{"formula": "(10-11) CuRh4 surface", "sg": "R-3m", "case": "film thickness 6.9 Å", "xc": "GGA-PBEsol", "γ_surf [J/m^2]": 2.7}